Calculated properties

HSE06 on r2SCAN geometries predicts that a Ga atom (bonded to 4 O; 3.75 Å from the defect) at interstitial H (charge +1; as a hydroxyl; nearest metals Ga at 2.5 Å, In at 2.6 Å, Ga at 2.7 Å, Ga at 2.8 Å and In at 3.2 Å) in amorphous ternary oxide containing indium and gallium in a mole ratio of 1 to 2 (remark: such values missed their lab check; a learned potential made the glass) has a ⁷¹Ga C_Q of 12.7 MHz. HSE06 on r2SCAN geometries predicts that an O atom (bonded to 2 Ga and 1 Zn at 1.77 to 1.95 Å) in amorphous In-Ga-Zn oxide (In:Ga:Zn = 1:4:1) (defect-free, quenched sample 6) (remark: such values missed their lab check; a learned potential made the glass) has a ¹⁷O quadrupole coupling constant (C_Q) of 4.17 MHz. RPBE//rev-vdW-DF2 predicts that TiCp adsorbed on Si/Ti-terminated Ti5Si3(0001) (remark: the same calculation in rev-vdW-DF2 missed its lab check) has an energy of formation from Ti(s), CH4(g) and H2(g) of 4.41 eV. DFT-PBEsol gives diffusion of the interstitial C along the (112)[1-10] symmetric tilt grain boundary in θ-CuAl2 (remark: not checked against measurements; some host atoms leave their sites in the lowest form) a migration activation energy Ea,m parallel to [1-10] of 1.37 eV, a migration activation energy Ea,m parallel to [11-1] of 1.37 eV, a lowest-direction migration energy relative to bulk of 0.66 eV and a migration barrier in the easiest direction minus the bulk's, plus the segregation energy of 0.35 eV. r2SCAN+rVV10//rev-vdW-DF2 predicts that Si2H6(ads) → 2 SiH3(ads) on Mo(321) with 7.2 preadsorbed Cl atoms per nm² (cell cross-section 1.11 nm^2) (remark: the same calculation in rev-vdW-DF2 missed its lab check on clean surfaces' barriers; the layer rearranges into a higher form than its reference, and a lower one may exist; only an estimate, as no saddle converged) has an activation energy of the reverse reaction from the separately adsorbed products of 3.31 eV and a transition-state energy referenced to the vapor-phase reactant of -0.95 eV. DFT-HSE06 gives Al on Zn's site in Zn4SeS3 (P-43m) (an ordered alloy, with the pure elements as reservoirs) (remark: not checked against measurements) a defect formation energy at mid-gap of -0.54 eV, a favoured charge state with the Fermi energy at the middle of the band gap of 1 e and a charge-state +1 formation energy (EF at the VB maximum) of -2.06 eV. PBE0-D3(BJ)//ωB97X-D3(BJ) gives the gas-phase ligand-exchange reaction Ga(CH3)3 + SiF4 → Ga(CH3)2F + SiF3CH3 (remark: not checked against measurements) a H(products) − H(reactants) at 298 K of -4.8 kJ mol⁻¹. DFT-HSE06 gives Ga-P co-doped m-Hf0.5Zr0.5O2 (P21/c), 3.12 cat% Ga and 3.12 cat% P (fully relaxed, single Hf15Zr15GaPO64 SQS) (remark: not checked against measurements) a theoretical band gap (counting any defect levels) of 5.45 eV. DFT-PBEsol predicts that a SrTiO3/SrZrO3 superlattice (perovskite structure, (001) orientation) (alternating 3 and 1 cation layers, stress-free, SG Pc (No. 7), pseudocubic a ≤ b) (remark: the same calculation in PBEsol on the r2SCAN+rVV10 structure missed its lab check) has a high-frequency dielectric constant along a of 5.53, an electronic dielectric constant ε∞ along b of 5.53 and a high-frequency dielectric constant along c of 5.70. ωB97M-V//ωB97X-D3(BJ) predicts that the gas-phase ion-pair formation e⁻ + TeMePh → TeMe⁻ + Ph⁺ + e⁻ (remark: not checked against measurements) has a thermochemical onset at 0 K of 9.10 eV. r2SCAN+rVV10 gives In adatom on freestanding perfect graphene, biaxially stretched by 2% (at its adsorption site) a Bader charge on the In atom of 0.71 e and a nearest-neighbor In–C distance of 2.80 Å. r2SCAN-D4//ωB97X-D3(BJ) gives the gas-phase ligand-exchange reaction SnCl4 + SiF4 → SnCl3F + SiClF3 (remark: not checked against measurements) a H(products) − H(reactants) at 298 K of 82.6 kJ mol⁻¹. r2SCAN on HSE06 geometries predicts that Al on Zr's site next to a vacancy of O in monoclinic ZrO2 (P21/c) (charge 0, spin 1/2, on the O site with 3 Zr at a mean 2.09 Å, about C1 symmetry, nucleus: Zr with 6 O at 2.04 to 2.29 Å, 3.45 Å from the atom with the most spin) (remark: hardly checked against measurements for such a metal; the orbital term is left out, and may be large; the isotropic part lacks core polarization; in a test radical the isotropic part was over 25% off the all-electron value) has an axial hyperfine parameter b of ⁹¹Zr (defined by A∥ = a + 2b) of -10.7 MHz. r2SCAN with a full core hole gives an O atom (neighbours Ga at 1.82 Å (which has 4 O), Zn at 1.95 Å (4 O), Ga at 1.96 Å (3 O); 3.04 Å from the defect) at an O vacancy (charge 0; the missing O was bonded to 1 In and 2 Ga; nearest metals Ga at 1.5 Å, In at 1.7 Å, Ga at 2.5 Å, Zn at 3.3 Å and In at 3.4 Å) in amorphous InGaZnO4 of low density (5.53 g/cm³) (1 eV broadening, energy scale calibrated to ZnO's measured peak) (remark: such values missed their lab check; a learned potential made the glass) a rising-edge energy at 0.25 Mb in the O K-edge absorption spectrum of 532.14 eV, a center of mass of the O K-edge XAS spectrum between 528 and 548 eV of 538.90 eV, a 1st peak energy in O K-XANES (of 3 peaks) of 535.5 eV, an O K-edge absorption peak energy (2nd of 3 peaks) of 540.8 eV and an energy of the 3rd of 3 peaks in the O K-edge XAS spectrum of 545.4 eV. DFT-r2SCAN predicts that an O atom (bonded to 2 Ga and 1 Zn; 3.86 Å from the defect) at an O vacancy holding one H (charge -1; as H on metal; the missing O was bonded to 2 Ga and 1 Zn; nearest metals Zn at 1.7 Å, Ga at 1.9 Å, Zn at 2.5 Å, Zn at 3.0 Å and Ga at 3.1 Å) in amorphous ternary oxide containing gallium and zinc in a mole ratio of 1 to 1 (remark: such values missed their lab check; a learned potential made the glass; metals trap two of the electrons; includes a lasting rearrangement of the glass) has a ¹⁷O quadrupole coupling constant (C_Q) of 6.07 MHz and a η (EFG) of 0.59. PBEsol ΔSCF on r2SCAN+rVV10 geometries predicts that an O atom (bonded to C, and to Hf of the surface; accepting an H bond from O) of intact adsorbed hexafluoroacetylacetone (enol) on fluorinated monoclinic HfO2(001), with 7.6 bridging F per nm² (coverage 0.95 per nm²) (remark: not checked against measurements; one of several forms of this termination; the surface is metastable, as it has a lower form; at best metastable, as a reacted form is lower) has a shift in O 1s binding energy from O bonded to C in gaseous Hhfac of -1.59 eV.